With r2SCAN meta-GGA, we obtain for MoRe2B (Cmcm) a shear modulus G of 186 GPa and an elastic modulus of 476 GPa.